First-principles data

[optB88-vdW//rev-vdW-DF2] adsorbed NO on Me-amd-precovered (3.1 nm⁻²) Ru(0001), 1.59 nm² cell, Me-amd: N,N'-dimethylacetamidinate (remark: the same calculation in rev-vdW-DF2 missed its lab check on clean surfaces; the layer rearranges into a higher form than its reference, and a lower one may exist; the clean surface's cell may differ in width): coverage-induced change in adsorption energy from the clean surface (positive if weaker) = -0.17 eV